W9Al2Si (P-3c1) by r²SCAN -> magnetization M 0.00 μB/atom